DFT results

1. orthorhombic Li2Ca3Cl8 in Cmce: r2SCAN+rVV10 hole mass along the b-axis 1.2 m₀, hole effective mass along the c axis 7.6 m₀, hole eff. mass (a direction) 48 m₀
2. K3AlO3 in C2/m: r2SCAN m_h* at 4° from [101] 11 m₀, m_h* at 8° from [10−1] 27 m₀, hole mass along the b-axis 28 m₀
3. AlSiAsSe in P3m1: r2SCAN+rVV10 hole effective mass in the ab plane 1.8 m₀, hole effective mass along the c axis 0.17 m₀
4. monoclinic LiAuCl4 (lithium tetrachloroaurate(III)) in C2/c: r2SCAN effective mass of holes along c* 4.6 m₀, hole mass along the b-axis 7.2 m₀, hole eff. mass (a direction) 14 m₀
5. monoclinic Rb4IrO4 in C2/m: r2SCAN hole eff. mass (a direction) 8.8 m₀, hole mass along the b-axis 19 m₀
6. CsRb2Al3F12 in R-3m: r2SCAN hole effective mass in the ab plane 7.0 m₀, hole effective mass along the c axis 11 m₀
7. AgCoO2 in P63/mmc: r2SCAN+U hole effective mass in the ab plane 3.3 m₀, hole effective mass along the c axis 3.6 m₀
8. triclinic C8H24InPSi2 in P-1: r2SCAN+rVV10 m_h* at 4° from [110] 10 m₀, m_h* at 7° from [1−10] 24 m₀, effective mass of holes at 5° to the ab-plane normal 30 m₀
9. monoclinic SrGeO3 (strontium metagermanate) in P21/c: r2SCAN hole mass along the b-axis 6.3 m₀, hole band mass in a direction inclined at 8° to [100] 9.2 m₀, effective mass of holes at 8° to the ab-plane normal 18 m₀
10. rhombohedral NiCoCm2O6 in R-3: r2SCAN+U hole effective mass in the ab plane 0.82 m₀, hole effective mass along the c axis 0.99 m₀
11. Rb3CeDy3Se8 in R-3m: r2SCAN+rVV10 hole effective mass in the ab plane 0.73 m₀, hole effective mass along the c axis 9.9 m₀
12. rhombohedral Ca5Mn8O13 in R3m: r2SCAN+U hole effective mass in the ab plane 2.2 m₀